Computed values

r2SCAN gives the V_Te^{×} defect (site 4 of 4) in indium(III) telluride [Immm] (supercell size: 30 atoms, chemical potential limit: In-rich) (remark: doubtful: it includes the strain energy of another functional's geometry) an E_f of -1.17 eV. PBE predicts that a neutral La-on-Al antisite in LaAlO3 [I4/mcm] (40-atom cell, from the pure elements) has an E_f of 4.91 eV.